Computed values

[HSE] F18Nb3ORb5 (I4cm, #108): theoretical smallest direct gap = 6.16 eV, theoretical band gap with SOC = 6.12 eV
[r²SCAN] La4Ga2O9 (P21/c): band gap pressure coefficient = 25.5 meV/GPa, theoretical hydrostatic deformation potential of the gap (dE_g/dlnV) = -2.93 eV, theoretical direct band gap deformation potential ∂Eg,dir/∂ln V = -3.14 eV, incompressibility K = 115 GPa
[r²SCAN] La2Au4SnBi (P-3m1): per-atom electron population of the occupied La(5d) states = 2.2, La 5d-band center vs. EF (occupied states) = -2.67 eV, per-atom electron population of the occupied La(4f) states = 0.2, La 4f-band center vs. EF (occupied states) = -2.32 eV, per-atom electron population of the occupied Au(5d) states = 9.6, Au 5d-band center vs. EF (occupied states) = -4.56 eV
[r²SCAN+rVV10] Br6Na2PuTl (R3, #146): ΔE_hull = 50 meV per atom, cohesive energy of the solid = 3.37 eV atom⁻¹, density ρ = 4.90 g/cm3, ΔHf (incl. SOC) = -1.623 eV atom⁻¹
[r²SCAN] Mg2S4Sn (P4122, #91): formation energy from the elements = -1.16 eV atom⁻¹
[r²SCAN] Mn2Pd8Zn (C2/m, #12): largest magnetic moment from the spin density integrated over an atomic sphere = 4.13 μB
[r²SCAN] Al2Cu15La2 (R-3m, #166): absorptive part of the interband relative permittivity at 0.5 eV = 139, absorptive part of the interband relative permittivity at 0.75 eV = 85, absorptive part of the interband relative permittivity at 1 eV = 50, absorptive part of the interband relative permittivity at 1.25 eV = 30, absorptive part of the interband relative permittivity at 1.5 eV = 21, absorptive part of the interband relative permittivity at 2 eV = 12
[HSE] AgBa3O6Sb (R-3c, #167): theoretical energy band gap = 3.56 eV